Calculated properties

The reaction [C4H10O3Si]H* + Hf(NMe2)4 → [C4H10O3Si]Hf(NMe2)3* + HNMe2 (Hf(NMe2)4 = tetrakis(dimethylamido)hafnium) at a full inhibitor layer of butyltrihydroxysilane (bound by Si(nBu)(OH)3 + NH2* → SiC4H11O3* + NH3; 3.4 per nm²), less one molecule per cell, on amorphous Si3N4 with 4.3 NH2 and 4.3 NH per nm² (1.16 nm² cell) was studied in r2SCAN+rVV10 (remark: not checked against measurements; an unconfirmed saddle; its edge-sharing tetrahedra may be unusually reactive; one patch of a glass that a learned potential made; the reference layer relaxed to a lower form; the slab has a lower form), where its saddle-point energy relative to the isolated reactants equals -1.17 eV and its E_a from the adsorbed state equals 0.10 eV. Os (P63/mmc) ((11-20) top surface, current along [0001], single crystal with fully diffuse surfaces) was studied in r2SCAN + a Boltzmann size-effect model, where its ρ_film (5 nm, 295 K) equals 8.16 μΩ-cm, its ρ_film (10 nm, 295 K) equals 6.98 μΩ-cm and its ρ_film (20 nm, 295 K) equals 6.35 μΩ-cm. MoCl5 adsorbed on a full inhibitor layer of pyrrole (bound by pyrrole + OH* → C4H4N* + H2O; 2.7 per nm²) on amorphous Al2O3 film surface with an areal OH density of 7.2/nm² (1.11 nm² cell) was studied in optB88-vdW//r2SCAN+rVV10 (remark: not checked against measurements; one patch of a glass that a learned potential made; the slab has a lower form), where its molecular E_ads, negative for exothermic adsorption equals -1.54 eV. A substitutional Mn impurity at the Ga site (MnGa) in InGaZnO4 (indium gallium zinc oxide) (P2/m) (Ga and Zn ordered in rows, charge +2, spin 1, about Cs symmetry, nucleus: O with 1 Mn at 1.67 Å and 2 Zn at 2.12 Å, 1.67 Å from the atom with the most spin) was studied in r2SCAN on HSE06 geometries (remark: in a test radical the isotropic part was over 25% off the all-electron value), where its a_iso(¹⁷O) equals -4.79 MHz and its anisotropic part b of the ¹⁷O hyperfine interaction (A∥ = a_iso + 2b) equals -12.1 MHz. intermetallic YCuIn (P-62m) (r2SCAN structure) was studied in r2SCAN + Boltzmann transport with a constant relaxation time (remark: this method missed its lab check on Hall coefficients for a constant mean free path; so anisotropic that a polycrystal's value can lie far from the mean), where its weak-field ordinary Hall coefficient at 295 K with the magnetic field along the a axis equals 2.42 ×10⁻¹⁰ m³/C, its low-field ordinary Hall coefficient R_H at 295 K for B ∥ c equals 21.8 ×10⁻¹⁰ m³/C and its direction-averaged initial slope dρ_H/dB of the ordinary Hall resistivity at 295 K (negative if electron-like) equals 8.87 ×10⁻¹⁰ m³/C. An O atom (bonded to 4 In at 2.12 to 2.25 Å) in amorphous ternary oxide containing indium and gallium in a mole ratio of 2 to 1 (defect-free, quenched sample 2) was studied in r2SCAN with semicore states (remark: such values missed their lab check; a learned potential made the glass; the sign means little, as η is near 1), where its ¹⁷O quadrupole coupling constant (C_Q) equals 1.91 MHz. The reaction Si-H + H2 → Si-H + H2 of one molecule with one Si-H bond in hydrogenated amorphous silicon carbide (SiC:H) with 42% H (modelled as Si40C44H60) (at one 1.48 Å bond picked as typical, with the attacked Si bonded to H at 1.48, C at 1.84, C at 1.88 and C at 1.95 Å, and the leaving H to 1 Si) was studied in transition-state theory on r2SCAN+rVV10 (remark: not checked against measurements; the glass is a bond-switching model; other bonds change too; no tunnelling or back reaction), where its common logarithm of the preexponential factor A in s⁻¹ (T = 25 °C, zero-point contribution included) equals 11.1, its log₁₀ k (k in s⁻¹, from the reactant complex, 400 °C) equals -9.3, its lg r at 400 °C (reaction frequency r per bond in s⁻¹, gas uptake equilibrated at 1 bar) equals -14.8, its common logarithm of the preexponential factor A in s⁻¹ (T = 400 °C, zero-point contribution included) equals 10.9, its log₁₀ k (k in s⁻¹, from the reactant complex, 900 °C) equals -0.9 and its lg r at 900 °C (reaction frequency r per bond in s⁻¹, gas uptake equilibrated at 1 bar) equals -5.7. electron-impact cracking of IrI(CO)3 gas to IrI(CO)2⁺ + CO + 2e⁻ was studied in CCSD(T)//ωB97X-D3(BJ) (remark: not checked against measurements), where its thermochemical onset at 0 K equals 10.52 eV. the cleavage of the Ge–Si bond by aqueous HF2⁻ in the Ge(SiH3)2F-SiH3 cluster model of SiGe (3 further explicit waters, etchant at 1 mol/L, direct path with no adduct) was studied in ωB97M-V/SMD//B3LYP-D4 (remark: this method missed its lab check), where its electronic complexation energy (reactant complex minus separated reactants) equals -41.0 kJ mol⁻¹, its electronic energy of the transition state relative to the separated reactants (Ge-F forms, Si-F forms, Ge-Si breaks and H transfer) equals 95.2 kJ/mol and its electronic energy of the product complex relative to the isolated reactants equals -66.5 kJ mol⁻¹. Within rev-vdW-DF2, Mn_Mo–V_Te complex in free-standing monolayer 2H-MoTe2 (remark: a lower bound, as the guest's own compounds aren't counted; not checked against measurements) is found to have a neutral-state formation energy at Mo-rich chemical potentials, with alpha-phase manganese as the Mn source of 2.84 eV and a neutral-state formation energy at Te-rich chemical potentials, with alpha-phase manganese as the Mn source of 2.57 eV. Within r2SCAN-D4//ωB97X-D3(BJ), the gas-phase dissociative electron attachment e⁻ + GeCl3(Me-amd) → GeCl3 + Me-amd⁻ (Me-amd: N,N'-dimethylacetamidinato) (remark: not checked against measurements) is found to have a thermochemical onset at 0 K of 1.48 eV. Pca2₁ ZrO2 with Lu on 6.25% and Ta on 6.25% of the cation sites (stress-free, one quasi-random Zr28Lu2Ta2O64 cell, single domain, axis 1 the long one and 3 along the polarization as counted from fluorite) was studied in r2SCAN+rVV10 (remark: not checked against measurements), where its piezoelectric charge constant d33 equals -2.6 pm/V, its piezoelectric charge constant d31 equals -2.8 pm/V, its piezoelectric charge constant d32 equals -2.9 pm/V, its piezoelectric charge constant d15 equals -2.8 pm/V, its piezoelectric charge constant d24 equals 8.6 pm/V and its effective piezoelectric coefficient d33,f of a clamped film along c equals -4.42 pm/V. Within PBE0-D3(BJ)//ωB97X-D3(BJ), the F⁻ + RhF3⁺ ion-pair channel of gas-phase RhF4 under electron impact (remark: not checked against measurements; a ground state's spin is unsure) is found to have a thermochemical onset at 0 K of 11.03 eV. Within transition-state theory on rev-vdW-DF2//r2SCAN+rVV10, the reaction H2 → H* + H* (dissociative adsorption) on bare Cu(111) surface (0.88 nm² cell) (remark: r2SCAN+rVV10 missed its lab check on barriers) is found to have a base-10 logarithm of the per-site rate (s⁻¹, per free site) of barrier crossing from the gas at 1 Torr and 100 °C of -2.3, a base-10 logarithm of the per-site rate (s⁻¹, per free site) of barrier crossing from the gas at 1 Torr and 200 °C of -0.9, a base-10 logarithm of the per-site rate (s⁻¹, per free site) of barrier crossing from the gas at 1 Torr and 300 °C of 0.0 and a base-10 logarithm of the per-site rate (s⁻¹, per free site) of barrier crossing from the gas at 1 Torr and 400 °C of 0.7. [Ti(OH)4(H2O)2](aq) + C2H8O7P2 ⇌ [TiO(C2H6O7P2)(H2O)3](aq) + 2 H2O (ligand, in any protonation state: 1-hydroxyethane-1,1-diphosphonate) was studied in LC-ωPBE-D3(BJ)/SMD//B3LYP-D4 with no outer waters (remark: not checked against measurements, and ωB97M-V/SMD's mean absolute error on binding constants is 8.1 log units), where its decadic logarithm of K_eq at 25 °C equals 21.0. the formation of CH4 and Si(OH)2(CH3)2 from Si(OH)(CH3)3 and H2O in aqueous solution (undissociated molecules at 1 mol/L in pure water, no explicit solvent) was studied in ωB97M-V/C-PCM//B3LYP-D4 (remark: checked against only a few measurements), where its ΔG_rxn at 25 °C equals -112.9 kJ mol⁻¹. a single Mo atom adsorbed on a free-standing 2H-MoS2 monolayer at +4% biaxial strain was studied in HSE06 (remark: the same atoms are lower as another defect; the spin is unsure; such sites, shapes and spins missed their lab check), where its net spin magnetic moment (q = 0) equals 4 μB. Within r2SCAN-D4/SMD//B3LYP-D4, the aqueous cleavage of the Al-O bond of Al(OH)2(H2O)-OAl(OH)2(H2O) (a cluster model of Al2O3) by H2PO4⁻ (3 further explicit waters, etchant at 1 mol/L, a path on which the metal first binds the new group) (remark: this method missed its lab check; the metal has fewer neighbors than in many solids, so may react far more easily than its film; the metal may hold too few waters; ωB97M-V's barriers on metals are below measured ones; forms with a further bridge, which can be much lower, were left out) is found to have a Gibbs free energy barrier at 25 °C (largest rise from the reactants or any preceding minimum) of 38.5 kJ mol⁻¹ and a log10 of the Eyring rate constant per bond (s⁻¹) at 25 °C and 1 M etchant of 6.0. Within RPBE, P at the Σ = 9 (221)[1-10] symmetric tilt grain boundary in fcc Rh (1.15 solute atoms per nm²) (remark: the same calculation in r2SCAN missed its lab check) is found to have an energy change on moving the solute from its most stable bulk Rh site to the most stable segregation site (negative if bound) of -1.67 eV. an isolated pair of neutral Mg and Ag atoms (lowest electronic state found, classical scattering by the repulsive part of the potential, by centre-of-mass energy) was studied in scalar-relativistic ωB97M-V (remark: not checked against measurements), where its momentum transfer cross-section σ_mt at a collision energy of 100 eV equals 3.64 Å², its momentum transfer cross-section σ_mt at a collision energy of 300 eV equals 2.18 Å², its momentum transfer cross-section σ_mt at a collision energy of 1000 eV equals 1.07 Å² and its momentum transfer cross-section σ_mt at a collision energy of 3000 eV equals 0.510 Å². The etch step (*Si)2(*SiF)Si• + SF6(g) → (*Si)2(*SiF)SiF + SF5(g) (the dangling bond taking F from SF6) on Si(100)-(2×1) passivated with one F per dimer atom (two per dimer) (1.18 nm² cell) was studied in RPBE//r2SCAN+rVV10 (remark: not checked against measurements), where its adsorption energy before reaction (negative if bound) equals 0.23 eV and its energy of reaction between the separated reactants and the separated products equals -1.64 eV. the reaction O2* → 2 O* on Ru/Si-terminated CsCl-type RuSi(110) precovered with 13.4 O per nm² (0.97 nm² cell) was studied in harmonic transition-state theory on optB88-vdW//rev-vdW-DF2 (remark: the same calculation in rev-vdW-DF2 missed its lab check on clean surfaces' barriers; the layer has a lower arrangement that the search missed; the surface itself rearranges; the layer rearranges into a higher form than its reference, and a lower one may exist; may include a further rebuilding of the surface; the path may rise further; any barrier to entering the layer is left out; only an estimate, as no saddle converged), where its log10 of the reactive sticking coefficient at 300 °C, neglecting site blocking by the layer equals 0.0. gaseous Sn(allyl)Cl2 (name: (allyl)dichlorotin) was studied in ωB97M-V//ωB97X-D3(BJ) (remark: not checked against measurements), where its EA_adiab equals 3.23 eV. F-atom loss on electron ionization of gaseous SnF2Br (products: SnFBr⁺ + F + 2 e⁻) was studied in ωB97M-V//ωB97X-D3(BJ) (remark: not checked against measurements), where its thermochemical onset at 0 K equals 12.92 eV. Within RPBE//rev-vdW-DF2, H adatom on Mo(110) precovered with 10.7 F atoms per nm² (1.12 nm² cell) (remark: the same calculation in rev-vdW-DF2 missed its lab check on clean surfaces; the layer has a lower arrangement that the search missed) is found to have a formation energy relative to H2(g) of -0.51 eV and a change in E_ads with respect to the pristine surface (positive = less strongly bound) of 0.07 eV. PdGa (P213) was studied in r2SCAN, where its a equals 4.904 angstrom. Measurements on it find a = 4.88 Å (FeSi type (B20)). the gas-phase ion-pair formation e⁻ + BMeF → BMe⁺ + F⁻ + e⁻ was studied in ωB97M-V//ωB97X-D3(BJ) (remark: not checked against measurements), where its thermochemical onset at 0 K equals 11.34 eV. CuCl + Si2H6 → Cu(SiH3) + SiH3Cl (silylation, gas phase) was studied in PBE0-D3(BJ)//ωB97X-D3(BJ) (remark: not checked against measurements), where its reaction enthalpy ΔH_r (298 K) equals -24.9 kJ mol⁻¹. cleavage of hydrogen from surface-bound CH2CNCH2, with CH2CNCH and H both staying adsorbed, on RuAl(100) terminated by aluminum was studied in rev-vdW-DF2 (remark: not checked against measurements), where its ΔE of reaction with adsorbates at infinite separation equals 1.01 eV. Within r2SCAN+rVV10, one Bi atom on free-standing monolayer 1H-MoS2 with Re in place of one Mo (where it lands) is found to have a Bi Bader charge of 0.16 e and a minimum Bi–S distance of 3.45 angstrom. a Si DB backed by three Si atoms near the Si(001)/Si2N2O interface (1.0 Å into the Si from interface 2, total charge 0, reaction: Si• + HF → Si-F + H) was studied in RPBE (remark: one path at one site in one model; a route with other bond changes is lower; the released atom ends up bonded, not free; not checked against measurements), where its E_a (forward) equals 0.91 eV and its backward barrier equals 1.32 eV. Within DLPNO-CCSD(T)/CBS//B3LYP-D4 plus ωB97M-V/SMD solvation, Si–C bond cleavage by aqueous NH2O⁻ in the low-k organosilicate cluster model Si(OH)3-CH3 (3 further explicit waters, etchant at 1 mol/L, associative path) (remark: this method missed its lab check; B3LYP-D4 and ωB97M-V disagree, so the saddle may be misplaced) is found to have a Gibbs free energy barrier at 25 °C (largest rise from the reactants or any preceding minimum) of 138.9 kJ mol⁻¹ and a log10 of the Eyring rate constant per bond (s⁻¹) at 25 °C and 1 M etchant of -11.5.